Calculated properties

1. CsNa2Bi (Fm-3m): PBEsol G_Hill 8.41 GPa, isotropic Young's modulus in the Voigt–Reuss–Hill (VRH) scheme 21.60 GPa, C11 33.43 GPa, C12 8.34 GPa, C44 6.40 GPa, longitudinal wave velocity of the polycrystalline aggregate 2.410 km s⁻¹
2. Ga4CO4 (Cmc21): LDA atomic volume 13.4 Å3/atom
3. ZrPtAg2 (Cmcm, No. 63): MACE-MPA-0 (machine-learned potential) (remark: without LO-TO splitting) top zone-centre optical mode 174 cm-1
4. Ti2Mo2Cu (I4/mmm, No. 139): LDA (remark: doubtful: it includes the strain energy of another functional's geometry) ΔEf -0.12 eV/atom
5. Ta2ZrWC2 (P3m1, No. 156): PBEsol average DOS within approximately ±0.2 eV of the Fermi level 0.298 states/eV per atom, G_Hill 129.3 GPa, isotropic Young's modulus in the Voigt–Reuss–Hill (VRH) scheme 330.4 GPa, C11 477.6 GPa, C12 116.4 GPa, C13 140.8 GPa
6. In7P2AsSb4 (R3m): PET-OMAD-S (machine-learned potential) C44 17.93 GPa, polycrystalline Poisson's ratio ν (Hill average) 0.306, Vickers hardness (empirical model) 3.139 GPa, longitudinal wave velocity of the polycrystalline aggregate 3.681 km s⁻¹, transverse acoustic velocity vT in polycrystalline form 1.948 km s⁻¹, Debye temperature from elastic constants 206.6 K
7. ScIn2AlN4 (Pmm2, No. 25): SevenNet-0 (machine-learned potential) (remark: without LO-TO splitting) top zone-centre optical mode 578 cm-1
8. RuNi3 (I4/mmm, No. 139): PBEsol bulk modulus K 264 GPa